Calculated properties

## Ti at the hcp Ru Σ7(0001) twist boundary, 0.75 solutes per nm² of boundary
RPBE results
remark: the same calculation in r2SCAN missed its lab check
most negative segregation energy among the sites, from the most stable site in bulk Ru (negative = attractive): -0.34 eV